AgAsF₆ in P3̄1c by DFT-HSE06 -> calculated bandgap 4.46 eV